Calculated properties

TaW₂MoP₄ (space group #187) by r2SCAN+SOC (remark: doubtful: it includes the strain energy of another functional's geometry) → formation energy -0.62 eV/atom
Cr₃TeSe₈ (space group #164) by r2SCAN+rVV10 (remark: doubtful: it includes the strain energy of another functional's geometry) → formation energy -0.48 eV/atom